Relaxed structures from a DFT study of the aqueous equilibrium [WO(OH)2(H2O)3]⁺ ⇌ [WO(OH)3(H2O)2] + H⁺

They can include metastable forms and fragments. Learned potentials proposed many of the starting structures.

A dissolved species (8 H, 6 O and 1 W atoms, charge +1, doublet), relaxed in B3LYP-D4 in a continuum of water:
15
pbc="F F F"
W 0.608 0.167 -0.457
O 0.624 -1.258 1.25
O 0.137 1.447 -1.827
O 1.196 1.605 0.699
O -0.728 -1.148 -1.542
O 2.055 -0.576 -1.01
O -1.402 0.493 0.57
H -2.023 -0.249 0.667
H 0.135 -1.013 2.055
H 1.379 1.368 1.623
H 0.472 2.354 -1.726
H -1.35 -0.765 -2.186
H -1.412 0.977 1.413
H -1.198 -1.86 -1.071
H 1.508 -1.543 1.543

A dissolved species (6 H, 5 O and 1 W atoms, charge +1, doublet), relaxed in B3LYP-D4 in a continuum of water:
12
pbc="F F F"
W 0.306 -0.381 -0.275
O -0.182 -1.805 0.925
O 0.337 1.711 -0.618
O -1.798 -0.155 -0.369
O 1.897 0.037 0.722
O 0.8 -1.112 -1.737
H -0.449 2.245 -0.833
H 1.011 2.289 -0.216
H 0.496 -2.181 1.512
H -2.251 0.663 -0.638
H 2.239 -0.62 1.352
H -2.405 -0.691 0.174

A dissolved species (8 H, 6 O and 1 W atoms, charge +1, doublet), relaxed in B3LYP-D4 in a continuum of water:
15
pbc="F F F"
W 0.676 0.122 -0.487
O 0.708 -1.227 1.235
O 0.141 1.438 -1.798
O 1.394 1.521 0.642
O -0.775 -1.159 -1.457
O 2.053 -0.629 -1.186
O -1.329 0.633 0.588
H -1.889 -0.109 0.873
H 0.094 -1.983 1.232
H 1.676 1.28 1.541
H 0.496 2.337 -1.698
H -1.444 -0.752 -2.037
H -1.234 1.209 1.365
H -1.225 -1.849 -0.938
H 0.659 -0.833 2.124

A dissolved species (8 H, 6 O and 1 W atoms, charge +1, doublet), relaxed in B3LYP-D4 in a continuum of water:
15
pbc="F F F"
W 0.121 0.712 0.392
O 1.656 0.138 1.422
O -1.783 0.61 -0.633
O -0.262 -1.549 0.212
O -0.966 0.733 1.99
O 1.231 0.181 -1.453
O 0.413 2.367 0.039
H 1.418 -0.759 -1.622
H 2.438 -0.152 0.924
H -0.5 0.66 2.84
H 0.494 -2.138 0.377
H -2.582 0.377 -0.127
H 0.882 0.545 -2.286
H -1.848 0.169 -1.498
H -0.711 -1.894 -0.579

A dissolved species with 12 outer waters (32 H, 18 O and 1 W atoms, charge +1, doublet), relaxed in B3LYP-D4 in a continuum of water:
51
pbc="F F F"
W 0.205 -0.03 -2.057
O 0.959 -1.905 -1.278
O -0.778 1.644 -2.26
O 1.741 0.934 -1.352
O -1.729 -0.95 -2.168
O 0.665 -0.423 -3.671
O -0.473 0.041 0.142
H -1.122 -0.623 0.483
H 0.226 -2.565 -1.145
H 2.519 0.462 -0.959
H -0.311 2.514 -2.265
H -2.486 -0.378 -1.861
H 0.25 0.068 0.832
H -1.784 -1.858 -1.751
H 1.495 -1.925 -0.43
O -2.22 -5.722 -1.629
H -1.896 -6.432 -1.051
H -3.186 -5.819 -1.613
O -1.348 -3.234 -0.93
H -1.676 -2.981 -0.039
H -1.684 -4.14 -1.14
O -3.32 1.085 -1.499
H -3.429 1.198 -0.542
H -2.466 1.536 -1.716
O 0.456 4.134 -2.277
H -0.198 4.84 -2.159
H 0.863 4.007 -1.389
O 1.228 0.102 2.22
H 0.572 0.48 2.854
H 1.957 0.764 2.158
O -1.095 2.559 1.152
H -1.072 1.711 0.654
H -1.861 3.046 0.813
O 3.97 -0.049 -0.084
H 3.587 -0.852 0.326
H 3.884 0.64 0.61
O 1.466 3.179 0.114
H 0.593 3.077 0.554
H 1.553 2.352 -0.433
O -0.699 1.441 3.657
H -0.985 1.908 2.838
H -1.47 0.926 3.938
O 3.237 1.933 1.776
H 2.671 2.559 1.258
H 3.687 2.458 2.454
O 2.315 -2.026 0.989
H 2.376 -2.888 1.427
H 1.871 -1.409 1.619
O -2.13 -1.81 1.286
H -3.074 -1.59 1.349
H -1.851 -1.991 2.197

A dissolved species with 12 outer waters (32 H, 18 O and 1 W atoms, charge +1, doublet), relaxed in B3LYP-D4 in a continuum of water:
51
pbc="F F F"
W 1.198 1.411 -0.49
O 1.327 -0.071 1.117
O 0.692 2.77 -1.788
O 1.711 2.814 0.734
O -0.027 0.141 -1.722
O 2.707 0.796 -1.082
O -0.819 1.605 0.501
H -1.388 0.776 0.518
H 0.591 -0.198 1.769
H 1.86 2.599 1.687
H 0.932 3.682 -1.555
H -0.862 0.535 -2.126
H -0.802 1.934 1.439
H -0.268 -0.766 -1.366
H 1.587 -0.99 0.807
O -0.585 -2.251 -0.75
H -0.828 -2.931 -1.395
H 0.306 -2.502 -0.385
O -4.264 -0.104 -1.175
H -4.639 -0.898 -1.585
H -3.64 0.264 -1.841
O -0.764 2.139 3.158
H -1.497 2.57 3.623
H -0.863 1.169 3.312
O -2.29 -0.609 0.648
H -3.088 -0.469 0.08
H -1.76 -1.291 0.176
O 3.064 -4.371 1.793
H 3.024 -4.137 2.734
H 2.639 -5.242 1.742
O -0.712 -0.54 2.886
H -0.662 -1.302 3.482
H -1.455 -0.712 2.267
O -2.436 3.29 -1.059
H -3.308 3.351 -0.64
H -1.875 2.805 -0.414
O 3.345 -1.755 -2.003
H 2.685 -1.737 -2.733
H 3.322 -0.828 -1.682
O 1.335 -1.223 -3.881
H 0.716 -1.933 -4.11
H 0.85 -0.673 -3.233
O 1.899 -2.477 0.183
H 2.313 -3.167 0.756
H 2.488 -2.342 -0.605
O -2.275 1.133 -2.674
H -2.385 2.006 -2.211
H -2.315 1.319 -3.624
O 1.951 2.455 3.465
H 0.971 2.369 3.521
H 2.292 1.587 3.729

A dissolved species with 12 outer waters (32 H, 18 O and 1 W atoms, charge +1, doublet), relaxed in B3LYP-D4 in a continuum of water:
51
pbc="F F F"
W 0.356 -0.035 -1.788
O 1.059 -1.966 -1.268
O -0.546 1.703 -1.64
O 2.105 0.763 -1.21
O -1.548 -0.91 -1.772
O 0.695 -0.188 -3.468
O -0.002 -0.058 0.472
H 0.606 -0.65 0.988
H 0.376 -2.584 -0.883
H 2.399 0.435 -0.344
H 0.036 2.466 -1.453
H -2.447 -0.416 -1.853
H 0.119 0.84 0.884
H -1.646 -1.732 -1.228
H 1.948 -2.105 -0.82
O -2.664 1.909 0.062
H -2.568 1.15 0.659
H -1.867 1.851 -0.53
O 3.436 -2.187 -0.156
H 3.842 -3.067 -0.176
H 3.937 -1.635 -0.812
O 2.207 0.893 3.279
H 3.097 1.273 3.247
H 1.647 1.493 2.729
O -3.769 0.336 -1.965
H -3.639 0.987 -1.241
H -4.509 -0.252 -1.675
O -1.108 -3.143 -0.308
H -0.983 -3.131 0.681
H -1.397 -4.038 -0.541
O -1.779 3.761 1.922
H -2.287 3.647 2.74
H -2.217 3.171 1.262
O 0.554 2.33 1.625
H -0.249 2.856 1.857
H 0.981 2.821 0.885
O 4.366 -0.539 -2.108
H 3.588 0.047 -1.947
H 5.142 0.019 -1.944
O -0.503 -3.031 2.313
H 0.316 -2.482 2.284
H -1.127 -2.525 2.855
O 1.751 -1.461 1.981
H 2.037 -0.659 2.484
H 2.468 -1.682 1.351
O -5.774 -1.401 -1.246
H -6.659 -1.002 -1.237
H -5.659 -1.756 -0.35
O 1.61 3.355 -0.704
H 2.254 4.041 -0.935
H 2.012 2.485 -0.955

A dissolved species with 12 outer waters (32 H, 18 O and 1 W atoms, charge +1, doublet), relaxed in B3LYP-D4 in a continuum of water:
51
pbc="F F F"
W 1.463 0.686 -0.299
O 1.536 -0.323 1.602
O 0.987 1.675 -1.919
O 1.822 2.376 0.589
O 0.398 -0.949 -1.171
O 3.046 0.071 -0.664
O -0.637 1.033 0.384
H -1.167 0.344 0.862
H 0.911 -0.116 2.35
H 1.625 2.436 1.548
H 0.572 2.561 -1.772
H -0.321 -0.728 -1.832
H -0.871 1.922 0.758
H 0.036 -1.665 -0.565
H 1.709 -1.308 1.611
O -1.086 3.51 1.335
H -1.955 3.717 1.709
H -0.471 3.41 2.102
O -0.509 -2.799 0.474
H -0.867 -3.613 0.043
H 0.336 -3.048 0.914
O -2.665 2.184 -2.351
H -2.293 1.289 -2.53
H -3.32 2.047 -1.651
O 2.019 -2.934 1.478
H 2.677 -2.951 0.731
H 2.438 -3.377 2.231
O -1.455 -0.265 -2.959
H -0.831 0.053 -3.665
H -1.983 -0.973 -3.358
O -0.624 3.87 -1.476
H -1.378 3.315 -1.785
H -0.715 3.87 -0.502
O -0.203 0.168 3.572
H -0.076 -0.359 4.375
H -0.968 -0.232 3.092
O 3.692 -2.637 -0.61
H 3.515 -1.676 -0.727
H 3.368 -3.054 -1.423
O 0.748 2.735 3.185
H 1.082 3.167 3.985
H 0.392 1.862 3.468
O -1.917 -0.892 1.756
H -1.508 -1.694 1.337
H -2.878 -1.01 1.715
O 0.55 0.786 -4.404
H 0.337 1.543 -4.969
H 0.789 1.176 -3.518
O -1.494 -5.039 -0.749
H -1.41 -4.988 -1.715
H -2.443 -5.176 -0.595

A dissolved species with 12 outer waters (32 H, 18 O and 1 W atoms, charge +1, doublet), relaxed in B3LYP-D4 in a continuum of water:
51
pbc="F F F"
W 1.012 0.274 -1.115
O 1.258 -0.687 0.799
O 0.569 1.535 -2.546
O 2.59 1.36 -0.689
O -0.994 -0.329 -1.18
O 1.649 -1.073 -1.979
O -0.026 1.795 0.283
H -0.867 1.556 0.77
H 0.511 -0.725 1.478
H 3.125 1.09 0.084
H 1.269 2.187 -2.769
H -1.739 0.305 -1.412
H 0.566 2.198 0.937
H -1.35 -1.057 -0.571
H 2.112 -0.438 1.262
O 3.695 -0.042 1.518
H 4.027 0.092 2.418
H 4.151 -0.849 1.158
O -0.73 -0.892 2.473
H -0.567 -0.997 3.422
H -1.309 -0.092 2.355
O -2.225 1.157 1.65
H -2.636 1.876 2.187
H -2.955 0.693 1.169
O 2.889 3.17 -2.682
H 2.965 2.622 -1.864
H 2.739 4.075 -2.367
O -3.355 3.163 3.141
H -3.031 4.043 2.892
H -3.15 3.088 4.087
O -2.968 1.271 -1.884
H -2.61 1.464 -2.792
H -2.925 2.115 -1.408
O -4.065 -0.34 0.223
H -3.891 0.095 -0.634
H -3.488 -1.13 0.212
O -1.587 1.587 -4.169
H -1.616 2.447 -4.614
H -0.749 1.595 -3.633
O 4.592 -2.279 0.28
H 3.747 -2.784 0.277
H 5.227 -2.852 0.737
O -1.915 -2.215 0.348
H -1.441 -3.024 0.026
H -1.517 -1.985 1.215
O 1.984 -3.376 0.406
H 1.664 -2.457 0.55
H 1.979 -3.778 1.289
O -0.442 -4.258 -0.668
H -0.625 -5.154 -0.347
H 0.455 -4.038 -0.323

A dissolved species with 12 outer waters (32 H, 18 O and 1 W atoms, charge +1, doublet), relaxed in B3LYP-D4 in a continuum of water:
51
pbc="F F F"
W 0.93 0.598 -0.454
O 0.933 -0.79 1.197
O 0.619 2.103 -1.678
O 1.879 1.825 0.695
O -0.599 -0.505 -1.448
O 2.182 -0.3 -1.268
O -0.938 1.287 0.563
H -1.593 0.631 0.921
H 0.397 -0.626 2.023
H 2.15 1.536 1.601
H -0.324 2.298 -1.867
H -1.034 -0.206 -2.299
H -0.872 2.043 1.222
H -1.132 -1.233 -1.026
H 0.793 -1.754 0.971
O 2.26 -3.108 -1.511
H 2.28 -2.127 -1.471
H 1.877 -3.313 -2.378
O -2.228 2.446 -1.807
H -2.264 1.73 -2.472
H -2.057 1.993 -0.959
O -2.628 -0.552 1.572
H -2.517 -1.323 0.964
H -3.58 -0.387 1.653
O -1.631 0.416 -3.695
H -2.037 -0.203 -4.32
H -0.786 0.737 -4.114
O 0.55 -3.338 0.539
H 1.18 -3.404 -0.23
H 0.812 -4.018 1.178
O -1.888 -2.466 -0.193
H -1.085 -2.968 0.099
H -2.443 -3.085 -0.691
O 2.699 1.271 3.267
H 1.873 1.457 3.772
H 2.87 0.328 3.41
O 0.223 1.789 4.366
H 0.028 1.945 5.302
H -0.177 0.913 4.136
O -0.749 3.269 2.292
H -1.614 3.645 2.512
H -0.435 2.831 3.122
O 2.686 -0.599 -4.042
H 2.577 -0.533 -3.07
H 2.407 -1.502 -4.258
O 0.786 1.405 -4.395
H 0.857 1.734 -3.47
H 1.437 0.666 -4.418
O -0.62 -0.573 3.364
H -1.478 -0.616 2.875
H -0.58 -1.369 3.916
